1. tetragonal titanium trialuminide (space group I4/mmm), fluorine trapped by the titanium vacancy, F in 3-fold Al coordination: r²SCAN lowest of the three local vibrational mode energies of F (host atoms fixed) 9 meV, energy quantum of the second-highest of the three localised fluorine vibrations with the host held fixed 38 meV, energy of the highest of the three local vibrational modes of F in a frozen host lattice 39 meV
2. hexagonal ruthenium (space group P6_3/mmc), interstitial F, ground-state configuration, F adjacent to 4 Ru: r²SCAN lowest of the three local vibrational mode energies of F (host atoms fixed) 60 meV, energy quantum of the second-highest of the three localised fluorine vibrations with the host held fixed 60 meV, energy of the highest of the three local vibrational modes of F in a frozen host lattice 77 meV
3. orthorhombic nickel monosilicide (space group Pnma), diffusion of interstitial F, on the way F takes a site of Si and pushes that atom out, at the highest saddle for diffusion in three dimensions, F next to 2 Si and 2 Ni: r²SCAN lower vibrational energy ħω of F perpendicular to the migration path (host atoms fixed) 28 meV, ħω of F (stiffer of two modes perpendicular to the path, fixed host) 42 meV
4. cubic cobalt monosilicide (space group P2_13), diffusion of interstitial F, highest-energy TS for 3D migration, F coordination: 2 Si + 2 Co: r²SCAN lower vibrational energy ħω of F perpendicular to the migration path (host atoms fixed) 45 meV, ħω of F (stiffer of two modes perpendicular to the path, fixed host) 51 meV
5. Ni2Si (space group Pnma), F trapped at a vacancy of Ni, the lowest of the inequivalent Ni sites, F next to 1 Si: r²SCAN lowest of the three local vibrational mode energies of F (host atoms fixed) 22 meV, energy quantum of the second-highest of the three localised fluorine vibrations with the host held fixed 28 meV, energy of the highest of the three local vibrational modes of F in a frozen host lattice 58 meV
6. cubic cobalt aluminide (space group Pm-3m), diffusion of interstitial F, highest-energy TS for 3D migration, F coordination: 2 Al + 3 Co: r²SCAN (remark: run without spin, though r2SCAN would give the crystal moments) lower vibrational energy ħω of F perpendicular to the migration path (host atoms fixed) 38 meV, ħω of F (stiffer of two modes perpendicular to the path, fixed host) 76 meV
7. hexagonal tantalum disilicide (space group P6_222), interstitial F, lowest-energy site, F coordinated by 1 Si and 2 Ta: r²SCAN lowest of the three local vibrational mode energies of F (host atoms fixed) 34 meV, energy quantum of the second-highest of the three localised fluorine vibrations with the host held fixed 58 meV, energy of the highest of the three local vibrational modes of F in a frozen host lattice 63 meV
8. hexagonal tantalum nitride (space group P-6m2), fluorine trapped by the tantalum vacancy, F coordination: 2 Ta + 4 N: r²SCAN lowest of the three local vibrational mode energies of F (host atoms fixed) 47 meV, energy quantum of the second-highest of the three localised fluorine vibrations with the host held fixed 59 meV, energy of the highest of the three local vibrational modes of F in a frozen host lattice 81 meV
9. hexagonal titanium (space group P6_3/mmc), bound vacancy–fluorine pair, F in 5-fold Ti coordination: r²SCAN lowest of the three local vibrational mode energies of F (host atoms fixed) 31 meV, energy quantum of the second-highest of the three localised fluorine vibrations with the host held fixed 42 meV, energy of the highest of the three local vibrational modes of F in a frozen host lattice 45 meV
10. WN (space group Pm-3m), F trapped at a vacancy of W, F next to 3 W, host N displaced off the lattice sites: r²SCAN lowest of the three local vibrational mode energies of F (host atoms fixed) 31 meV, energy quantum of the second-highest of the three localised fluorine vibrations with the host held fixed 43 meV, energy of the highest of the three local vibrational modes of F in a frozen host lattice 48 meV
11. Ta2N (space group P-31m), F migration by the interstitial mechanism, at the highest saddle for diffusion within the (001) plane, F next to 4 Ta and 2 N: r²SCAN lower vibrational energy ħω of F perpendicular to the migration path (host atoms fixed) 26 meV, ħω of F (stiffer of two modes perpendicular to the path, fixed host) 63 meV
12. cubic AlIr (space group Pm-3m), interstitial F, lowest-energy site, F coordinated by 2 Al and 2 Ir: r²SCAN (remark: the real crystal is probably full of vacancies, unlike this ideal one) lowest of the three local vibrational mode energies of F (host atoms fixed) 41 meV, energy quantum of the second-highest of the three localised fluorine vibrations with the host held fixed 44 meV, energy of the highest of the three local vibrational modes of F in a frozen host lattice 62 meV
13. tetragonal Al3Ru2 (space group I4/mmm), diffusion of interstitial F, highest-energy TS for 3D migration, F coordination: 2 Al + 2 Ru: r²SCAN lower vibrational energy ħω of F perpendicular to the migration path (host atoms fixed) 56 meV, ħω of F (stiffer of two modes perpendicular to the path, fixed host) 75 meV